Computed values

formula; space group; system; theory; remark; result
PdGe2; I4/mcm; -; r²SCAN; -; net magnetic moment μ 0.00 μB per atom
ZnAlON; Pmn2_1; -; r²SCAN; -; cell volume per atom 11.0 Å^3/atom
Zr2MoN2; P4/nmm; rich: N; r²SCAN; -; "E_surf for the lowest-energy termination of the most easily formed face in the N-rich limit 1.39 J/m^2; electron work function for the energetically most favorable surface orientation and termination in the nitrogen-rich limit 1.54 eV"
Sr2GaTaO6; I4/m; -; r2SCAN+U ΔSCF, scaled to measurement; -; estimated position of the lowest-energy 4f–5d absorption of trivalent cerium 3.98 eV
ScZn11Al; Imm2; (001) facet; r²SCAN; -; surface energy 1.08 J/m^2
InV3O9; C2/c; -; a search for surface states (r2SCAN); "may differ on a face or cut of like energy; a learned potential puts a cut that couldn't be used 0.12 J/m² lower"; "calculated in-gap extent of unoccupied surface states below the bulk CBM 0.16 eV; calculated band gap narrowing due to occupied surface states 0.41 eV; calculated energy range of the band gap covered by surface states 0.57 eV"
Er2CuAl; Fm-3m; (110) facet; r²SCAN; on (110), N next to Er, H to Cu and Er; "activation barrier E_a for NH3(ads) dissociation calculated with the r2SCAN functional 0.63 eV; NH3 dissociation TS energy (r2SCAN) -0.392 eV; E_ads(dissociated NH3, adjacent fragments, r2SCAN) -1.96 eV"
AcMgIn2; Pnma; -; r²SCAN; -; "shear elastic modulus 27 GPa; Young's modulus of elasticity 70 GPa"
CsNdCuTe3; Cmcm; (100) facet; r²SCAN; -; surface energy 0.23 J/m^2
Y2FeGe4; Amm2; -; r²SCAN; -; "maximum atomic magnetic moment μ_max 2.08 μB; magnetization 0.00 T; abs(P(E_F)) 0.00 %; energy change from FM to the most stable non-FM ordering -65 meV per magnetic atom"
Ba6HfO8; Fm-3m; element: O; r2SCAN, initial state alone; -; "mean O 1s core-electron binding energy (CEBE) neglecting final-state effects 525.99 eV; span of 1s core-level energies over all oxygen sites without final-state effects 0.04 eV"
Ca3InN3; P6_3/m; -; the study of doping limits (r2SCAN, against HSE06's band edges); -; "n-type dopability limit below the conduction-band minimum (CBM) -0.77 eV; p-type pinning energy relative to the VBM 0.91 eV"